First-principles data

Cs2RbCrO4 (C2) by r2SCAN+U -> Rb NQCC (absolute value) 12.9 MHz, highest Rb NQR frequency 6.45 MHz, Cr-site Vzz 8.22 ×10²¹ V/m², quadrupole asymmetry parameter for chromium 0.67, Cr NQCC (absolute value) 29.8 MHz, highest Cr NQR frequency 16.0 MHz
BiHfSnO6 (P42nm, No. 102) by r2SCAN meta-GGA -> Hf NQCC (absolute value) 1125 MHz, highest Hf NQR frequency 237 MHz, Sn-site Vzz 6.99 ×10²¹ V/m², quadrupole asymmetry parameter for tin 0.50